Simulation summary

compound & space group & system & theory & remark & result \\
\hline
ferroelectric lithium niobate & R3c & niobium-site tin & DD-RSH-CAM & - & tin displacement from the lattice site in the +3 charge state 0.40 Å; shortest Sn–O bond length, q = +2 1.97 Å; tin displacement from the lattice site in the +2 charge state 0.32 Å \\
amorphous In-Ga-Zn oxide (In:Ga:Zn = 1:4:1) & - & Ga atom (bonded to 5 O; 3.86 Å from the defect) at interstitial H (charge +1; as a hydroxyl; nearest metals Zn at 2.4 Å, Ga at 2.6 Å, In at 2.7 Å, Ga at 2.9 Å and Ga at 3.3 Å) & r2SCAN meta-GGA & not checked against measurements; a learned potential made the glass; without the cell's charged background, about 0.2 eV higher per unit of positive charge; with the core hole its sign may differ & initial-state Ga 1s core-level binding energy shift relative to the Ga average in the defect-free film 0.08 eV; Ga 1s binding energy shift in the initial-state approximation, relative to the same atom without the defect 0.02 eV \\
tetragonal titanium trialuminide & I4/mmm & D022 structure, in shear on (001) along [010], other stresses relaxed & RPBE & - & τ$_{true}$ at shear strain γ = 21% 13.9 GPa; τ$_{true}$ at shear strain γ = 22.8% 14.1 GPa; τ$_{true}$ at shear strain γ = 23.2% 14.0 GPa; τ$_{true}$ at shear strain γ = 23.6% 13.9 GPa; τ$_{true}$ at shear strain γ = 24.1% 13.9 GPa \\
reaction Co(CO)3(NO)(g) + 2 SiH4(g) → CoSi2(s) + 3 CO(g) + 3 H2(g) + 1/2 N2(g) + H2O(g) & - & - & r2SCAN+rVV10//rev-vdW-DF2 & this method missed its lab check, putting depositions too far uphill & electronic reaction energy ΔE$_r$ -1.47 eV; Δ$_r$G at 200 °C, p$_i$ = 1 bar for every gas -4.21 eV; Δ$_r$G at 300 °C, p$_i$ = 1 bar for every gas -4.75 eV; Δ$_r$G at 400 °C, p$_i$ = 1 bar for every gas -5.30 eV \\
amorphous indium-zinc oxide (1:3 In:Zn) & - & O atom (bonded to 4 Zn; 3.68 Å from the defect) at interstitial H (charge -1; as a hydroxyl; nearest metals Zn at 2.4 Å, Zn at 2.9 Å, In at 2.9 Å, Zn at 2.9 Å and In at 3.0 Å) & r2SCAN meta-GGA & not checked against measurements; a learned potential made the glass; it may ionize in a larger cell; metals trap two of the electrons, and in HSE06 such forms are almost never as stable as charge +1; includes a lasting rearrangement of the glass; without the cell's charged background, about 0.2 eV higher per unit of positive charge; with the core hole its sign may differ & initial-state O 1s core-level binding energy shift relative to the O average in the defect-free film -0.14 eV; O 1s binding energy shift in the initial-state approximation, relative to the same atom without the defect 0.27 eV \\
(101) surface of α-cristobalite SiO$_2$ with 4.9 Q³ silanols/nm² & - & band of the O-H stretch of hydrogen-bonded OH bonded to Si (one mode per cell) at the reacting site after the step O-HfCl3* + tBuOH → O-HfCl2(OtBu)* + HCl (earlier: HfCl4 binds at O-H and loses Cl as HCl), 1.6 nm² cell & r2SCAN+rVV10 & not checked against measurements; the product may have lower forms & integrated IR absorption intensity per cell, polarised along the surface normal 240 km/mol \\
reaction Ni(iPr-dad)* → Ni(CH3CH(CH3)NCHCHNC(CH3)CH3)* + H* on Al-terminated Ni2Al3(10-11) & - & iPr-dad: 1,4-diisopropyl-1,4-diazabutadiene & harmonic transition-state theory on r2SCAN+rVV10//rev-vdW-DF2 & the same calculation in rev-vdW-DF2 missed its lab check on barriers & log10 of the forward rate coefficient in s⁻¹ at 200 °C 5.6; log10 of the forward rate coefficient in s⁻¹ at 300 °C 6.9; log10 of the forward rate coefficient in s⁻¹ at 400 °C 7.9; log₁₀(k_−1/s⁻¹), reverse step, per site with θ = 1 for each reacting adsorbate, T = 300 °C 6.7 \\
aqueous Si–N bond cleavage in Si(NH$_2$)(OH)$_2$-NHSiH$_3$ (Si3N4 cluster model) by H2O with the assistance of NH$_3$ & - & 3 further explicit waters, etchant at 1 mol/L, an alternative to the lowest path found, associative path & ωB97M-V/C-PCM//B3LYP-D4 & this method missed its lab check; ωB97M-V's Si-N barriers are far below those from measured etch rates & largest free energy barrier at 25 °C measured from the reactants or any preceding minimum 60.4 kJ/mol \\
HfSiO4 & I41/amd & Sb on Hf's site, charge 0, spin 1/2, about D2d symmetry, nucleus: Si with 4 O at 1.62 to 1.63 Å, 3.63 Å from the atom with the most spin, mean of 4 alike & DD-PBE0 on HSE06 geometries & this charge is never the stable one & site spin magnetisation (Voronoi-cell integration) 0.005 electrons \\
c-indium oxide & - & indium-site iridium, on the In site with 6 O neighbours at a mean 2.18 Å, net spin 1 μB at charge +1 and 0 μB at charge 0 & DD-r2SCAN & the carrier changes its orbital on the way; the host also self-traps holes; such barriers missed their lab check, and real ones can be far lower & Marcus activation energy for hole capture by the defect in charge state 0 1.15 eV \\
CH$_3$C(CH)O(ads) → CH$_3$C(C)O(ads) + H(ads) on the Pt(111) surface & - & - & rev-vdW-DF2 & - & C–H distance in the transition state, breaking bond 1.42 Å; modulus of the imaginary harmonic frequency of the transition structure on a rigid slab 515 cm-1; net charge on the adsorbate at the saddle point (Bader partitioning) -0.15 e; ZPE correction to the forward barrier -0.17 eV \\
reaction Ni(EtCp)2* + O* → Ni(cyclo[C(CHCH3)CHCHCHCH])(EtCp)* + OH* on Ni(111) & - & - & harmonic transition-state theory on optB88-vdW//rev-vdW-DF2 & the same calculation in rev-vdW-DF2 missed its lab check on barriers; an adsorbate's ring lies on the surface, and has nearly left its metal; the barrier may be too low, as DFT didn't follow the whole path & log₁₀(k_−1/s⁻¹), reverse step, per site with θ = 1 for each reacting adsorbate, T = 300 °C -5.9 \\
Si vacancy with 4 extra H atoms near the SiO$_2$/strained-Si$_{0.75}$Ge$_{0.25}$(110) interface, strained to Si & - & 2.9 Å into the Si0.75Ge0.25 from interface 1 & HISS & one site in one model; includes a wider rearrangement of the stack; its rebonding leaves an atom further out short of a bond; not checked against measurements & E$_B$ (positive = exothermic binding) from 4 atomic H, same charge 0 on both sides of the reaction 11.15 eV; binding energy of 4 H atoms with respect to free atoms, positive for bound, Fermi level at the Si$_{0.75}$Ge$_{0.25}$ valence-band edge 11.13 eV; dissociation energy into 4 free H atoms, Fermi level at midgap of Si$_{0.75}$Ge$_{0.25}$ 11.15 eV \\
Cu & Fm-3m & cleavage through a sheet of S on Cu sites in the (111) plane, 9.04 S per nm² or 1 per 2 primitive cells of the plane, neutral cell, cut between atomic planes 2.06 Å apart & r2SCAN meta-GGA & this method missed its lab check & segregation energy per S atom from the bulk to the relaxed fracture surface (negative for an embrittler) -1.33 eV; relative change in relaxed work of separation with respect to the pure crystal -61.2 % \\
B4 zinc oxide & - & zinc vacancy adjacent to oxygen-site sulfur, charge -1, spin 1/2, about Cs symmetry, nucleus: S with 3 Zn at 2.30 to 2.31 Å, part of the defect and with the most spin & PBEsol on HSE06 geometries & this charge is never the stable one; the isotropic part lacks core polarization & ³³S hfcc a$_{iso}$ 63.9 MHz; dipolar part T of the ³³S hyperfine tensor (A∥ = A$_{iso}$ + 2T) 36.6 MHz \\
baddeleyite (zirconia) & - & oxygen vacancy adjacent to oxygen-site chlorine, charge +1, on the O site with 3 Zr at 2.05 to 2.16 Å & r2SCAN meta-GGA & such values missed their lab check & initial-state ΔE$_B$(O 1s), defective minus perfect crystal, for a single atom 2.5 Å from the defect centre (lower signed value of 2 site types there) 0.30 eV; initial-state O 1s core-level shift (CLS, binding-energy scale) from pristine bulk for one atom in the shell 2.5 Å from the defect center, higher in value of the shell's 2 site classes 0.37 eV; O 1s initial-state CLS (binding-energy scale, perfect-crystal reference) of one atom at a distance of 2.7 Å from the defect centre 0.00 eV; O 1s initial-state CLS (binding-energy scale, perfect-crystal reference) of one atom at a distance of 3.0 Å from the defect centre 0.09 eV; O 1s initial-state CLS (binding-energy scale, perfect-crystal reference) of one atom at a distance of 3.2 Å from the defect centre 0.05 eV; O 1s initial-state CLS (binding-energy scale, perfect-crystal reference) of one atom at a distance of 3.3 Å from the defect centre 0.48 eV \\
GeSe$_2$ glass & - & one He atom, at one cell's bottleneck, centred 2.46 Å from the nearest atom of the undisturbed glass, closest contact He to Se 2.82 Å, at the transition state & r2SCAN+rVV10 & a learned potential made the glass & guest harm. vib. freq. (highest, glass fixed) 350 cm-1; ω$_{harm}$ of the guest (2nd highest mode, fixed host) 190 cm-1 \\
gas-phase dissociation NbF4(OtBu)⁻ → NbF4⁻ + OtBu & - & - & ωB97M-V//ωB97X-D3(BJ) & not checked against measurements & ΔE$_{diss}$(0 K) 3.88 eV \\
hexagonal hafnium diboride & P6/mmm & vacancy-mediated migration of beryllium, on Hf's site, paired with a vacancy of Hf & PBEsol on r2SCAN geometries & the same calculation in r2SCAN missed its lab check; may not be converged with the cell's size & activation energy of diffusion at a fixed vacancy concentration 4.82 eV \\
reaction Ir(CH3C(O)CHC(CH2)O)(acac)* → Ir(acac)* + CH3C(O)CHC(CH2)O* on Si-terminated IrSi(011) (axes b < a < c) & - & acac: acetylacetonate & harmonic transition-state theory on RPBE//rev-vdW-DF2 & the barrier may be far too high, as the path may not begin at the reactant's lowest pose & log10 of the forward rate coefficient in s⁻¹ at 200 °C 8.2; log10 of the forward rate coefficient in s⁻¹ at 300 °C 9.3; log10 of the forward rate coefficient in s⁻¹ at 400 °C 10.0; log₁₀(k_−1/s⁻¹), reverse step, per site with θ = 1 for each reacting adsorbate, T = 300 °C 3.3 \\
amorphous gallium-zinc oxide (1:5 Ga:Zn) & - & Zn atom (bonded to 4 O; 3.83 Å from the defect) at interstitial H (charge -1; as a hydroxyl; nearest metals Ga at 2.4 Å, Zn at 2.6 Å, Zn at 2.7 Å, Zn at 2.8 Å and Zn at 2.8 Å) & r2SCAN meta-GGA & not checked against measurements; a learned potential made the glass; metals trap two of the electrons, and in HSE06 such forms are almost never as stable as charge +1; includes a lasting rearrangement of the glass; without the cell's charged background, about 0.2 eV higher per unit of positive charge; with the core hole its sign may differ & initial-state Zn 1s core-level binding energy shift relative to the Zn average in the defect-free film -0.15 eV; Zn 1s binding energy shift in the initial-state approximation, relative to the same atom without the defect 0.15 eV \\
bare TiN(100) & - & surface Ti atom (bonded to H and 5 N; 0.1 Å above the adsorbate-free surface's top heavy atom) beside the adsorbed product of the step N2H4 → NHNH2* + H* (N2H4 dissociates at a bond to H), coverage 0.86 per nm² & r2SCAN on r2SCAN+rVV10 geometries & the program warned about the relaxation's electronic state; the product may have lower forms & Bader effective charge of titanium in the ground state 1.89 e; Ti Bader charge (core-hole state, incl. hole charge) 1.50 e \\
amorphous 3:2:1 indium-gallium-zinc oxide & - & O atom (bonded to 3 In and 1 Ga at 1.86 to 2.40 Å), defect-free, quenched sample 5 & LAK on r2SCAN geometries & such values missed their lab check; a learned potential made the glass & C_Q(¹⁷O) 2.37 MHz \\
reaction Ir(hfac)(CO)2* → Ir(CO)2* + hfac* on Ir(111) precovered with 7.4 Si per nm² & - & 1.61 nm² cell, hfac: hexafluoroacetylacetonate & RPBE//rev-vdW-DF2 & only an estimate, as no saddle converged & transition-state level on the energy profile, with the gas-phase reactant as zero 0.44 eV \\